Simulation summary

Task: estimate the DFT (LDA) result for Ta3S in Pm-3n, no. 223.
Answer: average volume per atom 15.6 A^3/atom